Within r2SCAN on HSE06 geometries, Rh on Hf's site in monoclinic HfO2 in P21/c (charge -2, spin 1/2, about C1 symmetry, nucleus: O with 2 Hf at 1.98 Å and 1 Rh at 2.20 Å, 2.2 Å from the atom with the most spin) (remark: in a test radical the isotropic part was over 25% off the all-electron value) is found to have a ¹⁷O A_iso of -66.0 MHz and an anisotropic part b of the ¹⁷O hyperfine interaction (A∥ = a_iso + 2b) of -16.5 MHz. The C_{O}–Mg_{Zr} complex in monoclinic ZrO₂ in P2₁/c (charge +1, spin 1/2, on the O site with 3 Zr at a mean 2.09 Å, about C1 symmetry, nucleus: O with 1 C at 1.40 Å and 2 Zr at 2.12 to 2.17 Å, 1.4 Å from the atom with the most spin) was studied in PBEsol on HSE06 geometries (remark: this charge is never the stable one), where its ¹⁷O A_iso equals -2.17 MHz, its anisotropic part b of the ¹⁷O hyperfine interaction (A∥ = a_iso + 2b) equals -14.2 MHz, its oxygen-17 quadrupole coupling constant (QCC) equals -5.80 MHz and its N↑ − N↓ in the atom's Voronoi cell equals 0.094 electrons. Within DFT-HSE06, a Co_{Ti} center in rutile (TiO₂) (charge 0, spin 1/2, about C1 symmetry, nucleus: O with 1 Co at 1.91 Å and 2 Ti at 1.93 to 2.00 Å, 1.91 Å from the atom with the most spin) (remark: a lower, rearranged state exists) is found to have a ¹⁷O A_iso of 1.05 MHz, an anisotropic part b of the ¹⁷O hyperfine interaction (A∥ = a_iso + 2b) of -8.21 MHz, an oxygen-17 quadrupole coupling constant (QCC) of -5.33 MHz, an EFG asymmetry (V_xx − V_yy)/V_zz of 0.24, a N↑ − N↓ in the atom's Voronoi cell of 0.007 electrons and a local p-channel spin population (PAW-sphere projection) of 0.004 electrons. Within DD-PBE0 on HSE06 geometries, a Cᵢ center in beta-Ga₂O₃ in C2/m (charge +1, spin 1/2, about C1 symmetry, nucleus: O with 1 C at 1.34 Å and 2 Ga at 1.93 to 2.05 Å, 1.34 Å from the atom with the most spin) (remark: this charge is never the stable one) is found to have a ¹⁷O A_iso of -5.58 MHz, an anisotropic part b of the ¹⁷O hyperfine interaction (A∥ = a_iso + 2b) of -14.3 MHz and a N↑ − N↓ in the atom's Voronoi cell of 0.077 electrons. Within r2SCAN on HSE06 geometries, the Mg_{Al}–Zn_{Al} complex in corundum (Al₂O₃) (charge 0, spin 1, about C1 symmetry, nucleus: O with 3 Al at 1.86 to 1.95 Å and 1 Zn at 2.07 Å, 2.55 Å from the atom with the most spin) (remark: in a test radical the isotropic part was over 25% off the all-electron value) is found to have a ¹⁷O A_iso of -16.0 MHz and an anisotropic part b of the ¹⁷O hyperfine interaction (A∥ = a_iso + 2b) of -12.1 MHz. A Rh_{Sn} center in rutile SnO₂ (charge 0, spin 1/2, about D2h symmetry, nucleus: O with 1 Rh at 1.97 Å and 2 Sn at 2.10 Å, 1.97 Å from the atom with the most spin, mean of 2 alike) was studied in r2SCAN on HSE06 geometries (remark: in a test radical the isotropic part was over 25% off the all-electron value), where its ¹⁷O A_iso equals -13.2 MHz and its anisotropic part b of the ¹⁷O hyperfine interaction (A∥ = a_iso + 2b) equals -17.5 MHz. Within r2SCAN on HSE06 geometries, Tc on Si's site in α-quartz SiO2 in P3221 (charge -1, spin 2, about C2 symmetry, nucleus: O with 2 Si at 1.60 to 1.62 Å, 3.54 Å from the atom with the most spin, mean of 2 alike) (remark: in a test radical the isotropic part was over 25% off the all-electron value) is found to have a ¹⁷O A_iso of -0.58 MHz and an anisotropic part b of the ¹⁷O hyperfine interaction (A∥ = a_iso + 2b) of -0.22 MHz. Within PBEsol on HSE06 geometries, Cr on Mg's site in MgO in Fm-3m (charge +2, spin 1, about C2h symmetry, nucleus: O with 1 Cr at 1.98 Å and 5 Mg at 2.12 to 2.27 Å, 1.98 Å from the atom with the most spin, mean of 2 alike) is found to have a ¹⁷O A_iso of 0.64 MHz, an anisotropic part b of the ¹⁷O hyperfine interaction (A∥ = a_iso + 2b) of 2.88 MHz, an oxygen-17 quadrupole coupling constant (QCC) of -3.02 MHz and a N↑ − N↓ in the atom's Voronoi cell of 0.044 electrons.